compound; space group; system; functional; remark; result
polar orthorhombic (Pca21) HfO2 with Gd on 6.25% of the cation sites, Ce on 3.12% of the cation sites and compensating vacancies on 1.56% of the O sites; -; stress-free, one quasi-random Hf29Gd2CeO63 cell, single domain, axis 1 the long one and 3 along the polarization as counted from fluorite; DFT-r2SCAN; not checked against measurements; "piezoelectric charge constant d33 -1.7 pm/V; piezoelectric charge constant d31 -3.1 pm/V; piezoelectric charge constant d32 -2.0 pm/V; piezoelectric charge constant d15 -2.9 pm/V; piezoelectric charge constant d24 6.9 pm/V; d33,f (clamped film, along c) -3.27 pm/V"
dissociation of gaseous LuS into Lu and S atoms; -; -; r²SCAN-D4//ωB97X-D3(BJ); "not checked against measurements; includes a large, rough spin-orbit shift; an atom's spin-orbit lowering may be too small"; bond strength (BDE, 0 K) 5.45 eV
reaction Ti(CH3CH(CH3)O)3(NH2)* → Ti(CH3CH(CH3)O)2(NH2)* + CH3CH(CH3)O* on N/Ti-terminated TiN(100); -; -; optB88-vdW//rev-vdW-DF2; the same calculation in rev-vdW-DF2 missed its lab check; activation barrier relative to the adsorbed reactant 1.70 eV
2H-MoS2; P63/mmc; Pt on Mo's site; G0W0 from r²SCAN + r²SCAN+rVV10 relaxation energies; "spin-orbit coupling matters here, and is left out; less sure for a partly filled d or f shell; not converged with the cell's size; not checked against measurements"; "charge-state transition level (0/+) referenced to the VBM 0.07 eV; charge-state transition level (−/0) referenced to the VBM 0.64 eV"
the reaction CH3C(CH2)CH3* → CH3C(CH2)CH2* + H* on Al/Ni-terminated NiAl(110); -; -; harmonic transition-state theory on optB88-vdW//rev-vdW-DF2; the same calculation in rev-vdW-DF2 missed its lab check on barriers; "log₁₀ of the forward rate constant kf (s⁻¹) at 200 °C 3.4; log₁₀ of the forward rate constant kf (s⁻¹) at 300 °C 4.8; log₁₀ of the forward rate constant kf (s⁻¹) at 400 °C 5.9; log₁₀(k_−1/s⁻¹), reverse step, per site with θ = 1 for each reacting adsorbate, T = 300 °C 7.9; log10 of the reactive sticking probability at 300 °C -6.2"
wurtzite AlN doped with 16.7% B on the cation sites; -; (0001) film, εxx = εyy = -2%, single SQS cell (Al40B8N48); DFT-PBEsol; the same calculation in r2SCAN+rVV10 missed its lab check; "ε∞ (E ⊥ c) 4.63; electronic contribution-only relative permittivity ε∞,33, 3 ∥ c 4.94"
RhAl; Pm-3m; randomly placed Ru atoms on Rh sites, 2.8 per 100 lattice sites, or 6% of the Rh sites; LDA on PBEsol geometries; -; DOS at EF 0.20 states/(eV atom)
reaction Mo((CH3)3CN)(NH)* → Mo((CH3)3CNH)N* on Mo/N-terminated β-Mo2N(001); -; -; harmonic transition-state theory on rev-vdW-DF2; "this method missed its lab check on barriers; the program warned about an electronic state"; "log₁₀ of the forward rate constant kf (s⁻¹) at 200 °C -14.9; log₁₀ of the forward rate constant kf (s⁻¹) at 300 °C -10.1; log₁₀ of the forward rate constant kf (s⁻¹) at 400 °C -6.7"
gaseous MnMe(CO)3⁺; -; sextet, cation of: tricarbonyl(methyl)manganese; ωB97X-D3(BJ); a ground state's spin is unsure; "Hirshfeld atomic charge of Mn 0.45 e; Hirshfeld (stockholder) charge of the coordinated methyl group -0.15 e; Hirshfeld partial charge on each coordinated CO 0.23 e; integrated spin density on the Mn atom (Hirshfeld partitioning) 4.60; Hirshfeld spin population on the methyl ligand 0.13; ρ_spin per CO ligand (Hirshfeld) 0.09"
RhCl adsorbed on the Rh(111) surface precovered with 7.9 × 10^14 O atoms/cm²; -; 1.01 nm² of surface per periodic cell; RPBE//rev-vdW-DF2; "the same calculation in rev-vdW-DF2 missed its lab check on clean surfaces; the layer rearranges into a higher form than its reference, and a lower one may exist; the search may have missed a lower arrangement of the layer"; "formation energy w.r.t. Rh(s) + HCl(g) + H2(g) 1.36 eV; change in adsorption energy relative to the clean surface (positive = weaker binding) 0.82 eV"
gaseous Mo(NMe2)3⁻; -; triplet, anion of: tris(dimethylamido)molybdenum; r²SCAN-D4//ωB97X-D3(BJ); -; Eel(quintet) − Eel(triplet) 0.41 eV
quartz (SiO2); P3_221, #154; B_Si–H_i, charge -1, spin 1/2, about C1 symmetry, nucleus: B with 4 O at 1.46 to 1.47 Å, part of the defect, 2.69 Å from the atom with the most spin; DFT-HSE06; "this charge is never the stable one; in a test radical the isotropic part was over 25% off the all-electron value"; "¹¹B isotropic HFCC -0.74 MHz; b(¹¹B) (A∥ = a + 2b) 1.11 MHz"